First-principles data

| Compound | Symmetry | Case | Functional | Result |
|---|---|---|---|---|
| AlKGeO₄ | P31c | Bi_{Ge} defect, 1 in 6 | DFT-PBEsol | a-axis lattice constant 5.342 angstrom; lattice parameter c 8.902 angstrom; average of the 4 shortest interatomic distances from the doping site 2.077 angstrom; lattice volume change on a per-atom basis 2.162 % |
| TiZrN₂Cl₂ | Pmm2 | - | PBE+D3(BJ) | a-axis lattice constant 3.394 angstrom; b 4.023 angstrom; lattice parameter c 7.947 angstrom; density ρ 3.642 g cm⁻³; ⟨dNN⟩ 2.208 angstrom; mean Ti–neighbor distance (4 nearest neighbors) 2.034 angstrom |